## monoclinic Sr4O2SBr2 in C2/m
HSE results
calculated smallest direct gap: 3.598 eV

## tetragonal Mg2CuGaS4 in I-42m
GGA-PBEsol results
calculated band gap: 1.61 eV

## rhombohedral MgHfSe3 in R-3
N12-SX results
calculated band gap: 2.10 eV

## magnesite (MgCO3) in R-3c, at 5 GPa
r²SCAN results
change in volume: -3.850 %

## RbCrS2 in R3m, -1% biaxial strain in the (10-10) plane
PBEsol0 results
net magnetic moment: 0.75 μB/atom

## monoclinic Ir2P2TeS in P21
r²SCAN results
hole mass (harmonic mean over directions): 0.512 m_e
highest zone-centre vibration of the computed cell: 426.2 cm⁻¹
energy of mixing from IrPTe and IrPS in the P213 structure: 91.10 meV/atom

## rhombohedral ordered Mg0.5Hg0.5O in R-3m
WC results
hole mass (harmonic mean over directions): 1.305 m_e
elastic constant C11: 139.6 GPa
elastic constant C12: 47.70 GPa
elastic constant C13: 57.03 GPa
elastic constant C33: 395.5 GPa

## GeHfO3 in R3m
vdW-DF-C09 results
hole mass (harmonic mean over directions): 1.454 m_e

## tetragonal RbCa4P2As in P4/mmm
DFT-LDA results
volume: 32.1 Å³/atom

## tetragonal Ni2PdZn3 in P4/mmm
MACE-MPA-0 (machine-learned potential) results
remark: doubtful: the cell is unstable against strain in DFT
shear modulus (Hill average): 38.75 GPa
Young's modulus (Hill average): 106.2 GPa
elastic constant C11: 145.9 GPa
elastic constant C12: 131.6 GPa
elastic constant C13: 129.6 GPa
elastic constant C33: 154.9 GPa

## TiSb2O6F2 in P-3
rVV10 results
remark: doubtful
hole mass (harmonic mean over directions): 3.050 m_e

## cubic BaLa3Pd in Pm-3m, lattice fixed to that of BaSr3Pd
TPSS results
density of states within about 0.2 eV of the Fermi level: 2.389 states/eV per atom

## rhombohedral ordered MgSe0.5Te0.5 in R3m, under biaxial strain of -3.6% in the (0001) plane, other dimensions fixed
PET-OMat-S (machine-learned potential) results
lowest optical phonon at the zone centre (negative if imaginary): 34.79 cm⁻¹

## orthorhombic WCrO4 in Immm
GGA-PBEsol results
formation energy: -2.08 eV/atom

## β-Nb2N in P-31m
GGA-PBEsol results
density of states within about 0.2 eV of the Fermi level: 0.389 states/eV per atom

## rhombohedral SrAlGaB2O7 in R3
MACE-MPA-0 (machine-learned potential) results
remark: doubtful: the cell and its end members may not have kept one structure
energy of mixing from SrGa2B2O7 and SrAl2B2O7 in the R32 structure: -2.665 meV/atom

## trigonal LiAlS2 in P-3m1
r²SCAN results
volume: 15.8 Å³/atom

## tetragonal ScHfCu2 in I4/mmm
vdW-DF3-opt2 results
density of states within about 0.2 eV of the Fermi level: 1.158 states/eV per atom
mean Fermi velocity: 2.696 10⁵ m/s

## orthorhombic W2Mo in Fmmm
optB86b-vdW results
volume: 15.7 Å³/atom

## orthorhombic SrAlGaS4 in I222
HSE06+BSE results
binding energy of the lowest direct exciton: 0.320 eV
refractive index at 589 nm with excitons: 2.391

## rhombohedral MoZn3Ga3 in R-3m
r²SCAN results
formation energy: -0.06 eV/atom

## hexagonal LaCu2Al3 in P6/mmm
PET-OMAD-S (machine-learned potential) results
bulk modulus: 88 GPa

## orthorhombic CdBe3S3Se in Pmm2, uniaxial [100] strain of +3%
DD-RSH-CAM results
calculated band gap: 4.08 eV

## tetragonal CdY2Ag in P4/mmm, lattice fixed to that of MgY2Ag
PET-MAD-S 1.6 (machine-learned potential) results
remark: without LO-TO splitting
highest zone-center phonon frequency: 142 cm-1

## orthorhombic CsRbLi4BiSb in Pmm2
PBEsol+D3 results
lowest optical phonon at the zone centre (negative if imaginary): 37.62 cm⁻¹

## rhombohedral Sc2PbSnO6 in R-3
r²SCAN results
lowest optical phonon at the zone centre (negative if imaginary): 51.69 cm⁻¹
lattice thermal conductivity across the c axis at 300 K: 3.358 W/(m K)

## rhombohedral SrNi2Si in R-3m
HSE12 results
calculated band gap: 0.00 eV

## trigonal MnRu3Ga2 in P-3m1
r2SCAN+rVV10 results
calculated band gap: 0.00 eV

## monoclinic Cs3La3Te5S in Cm
DFT-LDA results
remark: doubtful: it includes the strain energy of another functional's geometry
energy of mixing from CsLaTe2 and CsLaS2 in the R3m structure: 9.274 meV/atom

## tetragonal ordered Hf0.5Zr1.5Ag in P4mm
r2SCAN+SOC results
density of states within about 0.2 eV of the Fermi level: 0.496 states/eV per atom

## YLu3B4 in Cm
HSE results
volume: 17.3 Å³/atom

## rhombohedral In3B4P6As in R3m
PET-OMat-S (machine-learned potential) results
volume: 17.5 Å³/atom